Calculated properties

Ta6NbMo2 (space group C2/m) / r2SCAN / interband imaginary permittivity ε″ at 0.5 eV: 107 / interband imaginary permittivity ε″ at 0.75 eV: 55 / interband imaginary permittivity ε″ at 1 eV: 42 / interband imaginary permittivity ε″ at 1.25 eV: 27 / interband imaginary permittivity ε″ at 1.5 eV: 20 / interband imaginary permittivity ε″ at 2 eV: 19
BiSn2Te3 (space group Immm) / r2SCAN+rVV10 / interband imaginary permittivity ε″ at 0.5 eV: 40 / interband imaginary permittivity ε″ at 0.75 eV: 61 / interband imaginary permittivity ε″ at 1 eV: 36 / interband imaginary permittivity ε″ at 1.25 eV: 45 / interband imaginary permittivity ε″ at 1.5 eV: 59 / interband imaginary permittivity ε″ at 2 eV: 28
SrZnAl (space group Pnma) / r2SCAN / interband imaginary permittivity ε″ at 3 eV: 13 / interband imaginary permittivity ε″ at 5 eV: 3.9
Mg8Zn2Sn (space group C2/m) / r2SCAN / interband imaginary permittivity ε″ at 3 eV: 7.7 / interband imaginary permittivity ε″ at 5 eV: 1.4
Rh2TaSn (space group I4/mmm) / r2SCAN / interband imaginary permittivity ε″ at 3 eV: 21 / interband imaginary permittivity ε″ at 5 eV: 13
Zr5Fe4Ag (space group P4/mmm) / r2SCAN / interband imaginary permittivity ε″ at 0.5 eV: 74 / interband imaginary permittivity ε″ at 0.75 eV: 57 / interband imaginary permittivity ε″ at 1 eV: 40 / interband imaginary permittivity ε″ at 1.25 eV: 32 / interband imaginary permittivity ε″ at 1.5 eV: 25 / interband imaginary permittivity ε″ at 2 eV: 20
MgPd9Sn2 (space group P4/mmm) / r2SCAN / interband imaginary permittivity ε″ at 0.5 eV: 62 / interband imaginary permittivity ε″ at 0.75 eV: 53 / interband imaginary permittivity ε″ at 1 eV: 31 / interband imaginary permittivity ε″ at 1.25 eV: 36 / interband imaginary permittivity ε″ at 1.5 eV: 40 / interband imaginary permittivity ε″ at 2 eV: 29
Ti8Si (space group I4/mmm) / r2SCAN / interband imaginary permittivity ε″ at 3 eV: 17 / interband imaginary permittivity ε″ at 5 eV: 6.9
Au8Zn3 (space group C2/m) / r2SCAN / interband imaginary permittivity ε″ at 0.5 eV: 41 / interband imaginary permittivity ε″ at 0.75 eV: 42 / interband imaginary permittivity ε″ at 1 eV: 46 / interband imaginary permittivity ε″ at 1.25 eV: 27 / interband imaginary permittivity ε″ at 1.5 eV: 16 / interband imaginary permittivity ε″ at 2 eV: 6.2
MgTi4Ru5 (space group P4/mmm) / r2SCAN / interband imaginary permittivity ε″ at 0.5 eV: 35 / interband imaginary permittivity ε″ at 0.75 eV: 16 / interband imaginary permittivity ε″ at 1 eV: 10 / interband imaginary permittivity ε″ at 1.25 eV: 11 / interband imaginary permittivity ε″ at 1.5 eV: 19 / interband imaginary permittivity ε″ at 2 eV: 30
MgHfZr2C (space group P4/mmm) / r2SCAN / interband imaginary permittivity ε″ at 0.5 eV: 2.2 / interband imaginary permittivity ε″ at 0.75 eV: 7.0 / interband imaginary permittivity ε″ at 1 eV: 20 / interband imaginary permittivity ε″ at 1.25 eV: 23 / interband imaginary permittivity ε″ at 1.5 eV: 18 / interband imaginary permittivity ε″ at 2 eV: 16
NiAu2Zn2 (space group C2/m) / r2SCAN / interband imaginary permittivity ε″ at 3 eV: 12 / interband imaginary permittivity ε″ at 5 eV: 6.3